According to r2SCAN-D4//ωB97X-D3(BJ), the gas-phase dissociative electron attachment e⁻ + ZrCl4(NH3) → ZrCl4⁻ + NH3 (remark: not checked against measurements) has a thermochemical threshold at 0 K of -0.61 eV.
At the r2SCAN-D4//ωB97X-D3(BJ) level, the gas-phase dissociative electron attachment e⁻ + NH → N + H⁻ (remark: not checked against measurements) shows a thermochemical threshold at 0 K of 2.75 eV.
According to CCSD(T)//ωB97X-D3(BJ), Br⁺ fragment ion production via e⁻ + BBr2I → BBrI + Br⁺ + 2e⁻ in the gas phase (remark: not checked against measurements) has a thermochemical threshold at 0 K of 15.81 eV.
At the PBE0-D3(BJ)//ωB97X-D3(BJ) level, the gas-phase dissociative ionization e⁻ + AsPhCl2 → AsCl2⁺ + Ph + 2 e⁻ (remark: not checked against measurements) shows a thermochemical threshold at 0 K of 11.69 eV.
According to ωB97M-V//ωB97X-D3(BJ), the gas-phase dissociative ionization e⁻ + SiCl2(thf) → SiCl2⁺ + THF + 2 e⁻ (thf: tetrahydrofuran) (remark: not checked against measurements) has a thermochemical threshold at 0 K of 10.44 eV.
According to PBE0-D3(BJ)//ωB97X-D3(BJ), the gas-phase dissociative ionization e⁻ + TaCl4(OPh) → TaCl4⁺ + OPh + 2 e⁻ (remark: not checked against measurements) has a thermochemical threshold at 0 K of 10.35 eV.
According to B2GP-PLYP-D3(BJ)//ωB97X-D3(BJ), the gas-phase dissociative electron attachment e⁻ + Se(SH) → Se + SH⁻ (remark: not checked against measurements) has a thermochemical threshold at 0 K of 0.45 eV.
At the PBE0-D3(BJ)//ωB97X-D3(BJ) level, the reaction CuCl(OH2)(g) + e⁻ → Cu(OH2)⁺(g) + Cl⁻(g) + e⁻ (remark: not checked against measurements) shows a thermochemical threshold at 0 K of 7.44 eV.
At the B2GP-PLYP-D3(BJ)//ωB97X-D3(BJ) level, the gas-phase dissociative electron attachment e⁻ + SiH2MeCl → SiH2Cl⁻ + CH3 (remark: not checked against measurements) shows a thermochemical threshold at 0 K of 2.06 eV.
At the ωB97M-V//ωB97X-D3(BJ) level, the gas-phase dissociative electron attachment e⁻ + IrCp(py) → IrCp⁻ + pyridine (py: pyridine) (remark: not checked against measurements) shows a thermochemical threshold at 0 K of 2.45 eV.
According to r2SCAN-D4//ωB97X-D3(BJ), the gas-phase dissociative ionization e⁻ + AlF3(PMe3) → AlF3⁺ + PMe3 + 2 e⁻ (remark: not checked against measurements) has a thermochemical threshold at 0 K of 15.36 eV.
According to ωB97M-V//ωB97X-D3(BJ), GaBr3⁻ formation from gaseous GaBr3(C2H4) by electron-induced dipolar dissociation with loss of C2H4⁺ (remark: not checked against measurements) has a thermochemical threshold at 0 K of 8.61 eV.
At the B2GP-PLYP-D3(BJ)//ωB97X-D3(BJ) level, the gas-phase dissociative ionization e⁻ + SiCl2(PMe3) → SiCl2 + PMe3⁺ + 2 e⁻ (remark: not checked against measurements) shows a thermochemical threshold at 0 K of 8.86 eV.
According to ωB97M-V//ωB97X-D3(BJ), the gas-phase dissociative ionization e⁻ + Ni(iPr-amd) → Ni⁺ + iPr-amd + 2 e⁻ (iPr-amd: N,N'-diisopropylacetamidinato) (remark: not checked against measurements) has a thermochemical threshold at 0 K of 10.81 eV.
At the B2GP-PLYP-D3(BJ)//ωB97X-D3(BJ) level, dissociative electron capture by gaseous RuO2H2 to give RuO2H⁻ and atomic hydrogen (remark: not checked against measurements) shows a thermochemical threshold at 0 K of 0.29 eV.
At the PBE0-D3(BJ)//ωB97X-D3(BJ) level, the gas-phase dissociative ionization e⁻ + GeHEt → GeH⁺ + C2H5 + 2 e⁻ (remark: not checked against measurements) shows a thermochemical threshold at 0 K of 10.30 eV.